CsK3O in P-3m1 was studied in r2SCAN meta-GGA, where its magnetization M equals 0.0 μB per atom.

Within r2SCAN meta-GGA, TiGeO4 in Pmn21 is found to have a high-frequency dielectric constant ε$_{∞}$ of 5.38, a frequency of the softest optical mode at the Brillouin-zone center of 107 1/cm, a highest optical phonon frequency for q → 0 including the nonanalytic term of 838 1/cm, a lowest polar transverse optical phonon frequency ω$_{TO}$ of 108 1/cm and a static birefringence Δn(0) of 5.07.

brownmillerite Sr$_{2}$ScGaO$_{5}$ was studied in DD-RSH-CAM with spin-orbit coupling, where its computed DD-RSH-CAM minimum direct gap minus fundamental gap equals 0.00 eV.

Within r2SCAN meta-GGA, beryllium hydroxide (Be(OH)$_{2}$) in P2$_{1}$2$_{1}$2$_{1}$ is found to have a shear modulus μ of 39 GPa and a Young's modulus of 97 GPa.

Within HSE06 hybrid DFT, BaLuAgTe$_{3}$ in Cmcm is found to have a computed electronic band gap of 1.4 eV.

Within r2SCAN+U, the (0001) surface of Ba2NiTeO6 in P-3m1 is found to have a surface energy σ of 1.0 J m-2.

AgBeCdInPo$_{4}$ in I$\bar{4}$ was studied in r2SCAN meta-GGA, where its formation energy from the elements equals -0.2 eV per atom.

Within r2SCAN meta-GGA, ZnAl$_{2}$SiAs$_{4}$ in I$\bar{4}$2m (temperature: 300, grain: 20) is found to have a LTC in the direction of easiest heat flow at 300 K from the phonon Boltzmann equation at the r2SCAN level of 30.71 W m-1 K-1, a directionally averaged lattice thermal conductivity κ$_{l}$ at 300 K for a monoisotopic composition (Peierls–Boltzmann equation, r2SCAN) of 31.82 W m-1 K-1, a Γ$_{4ph}$/Γ$_{total}$ of heat-carrying phonons at 300 K (r2SCAN, BTE) of 10.2 %, a phonon mean free path at 50% cumulative lattice thermal conductivity at 300 K (BTE, r2SCAN) of 363.3 nm, a BTE-calculated LTC along the a axis at 300 K using r2SCAN of 30.63 W m-1 K-1 and a phonon thermal conductivity along b at 300 K from r²SCAN Boltzmann transport calculations of 30.63 W m-1 K-1.

Within r2SCAN+rVV10, Ir$_{5}$Se$_{8}$ in C2/m is found to have a compression modulus of 93 GPa.

Ac$_{2}$Si$_{2}$O$_{7}$ in P2$_{1}$/c (temperature: 300) was studied in r2SCAN meta-GGA, where its Γ$_{4ph}$/Γ$_{total}$ of heat-carrying phonons at 300 K (r2SCAN, BTE) equals 5.1 % and its phonon mean free path at 50% cumulative lattice thermal conductivity at 300 K (BTE, r2SCAN) equals 36.1 nm.

Ta$_{3}$Co$_{2}$Ni$_{4}$Zn$_{3}$ in P$\bar{3}$m1 was studied in r2SCAN meta-GGA, where its ρ equals 11.72 g/cm^3, its energy relative to the most stable decomposition products equals 13 meV/atom, its energy of cohesion equals 4.93 eV per atom and its electronic DOS g(E$_{F}$) equals 0.58 per eV per atom.

Mg$_{4}$SiN$_{4}$ in Cmcm was studied in TASK, where its TASK-calculated energy separation between the lowest direct gap and the fundamental gap equals 0.00 eV.

Within revTPSS, L12 Fe$_{3}$Ni in Pm$\bar{3}$m is found to have a cell volume per atom of 11 Å³/atom.

Ge9Si in Cmcm was studied in HSE06 hybrid DFT, where its computed direct gap E$_{g}$^dir equals 0.91 eV.

KCaVO$_{4}$ in P$\bar{1}$ was studied in HSE06 hybrid DFT, where its cell volume per atom equals 17 Å³/atom.

Within r2SCAN meta-GGA, NiPt$_{6}$I$_{14}$ in Cmce is found to have a cell volume per atom of 37 Å³/atom.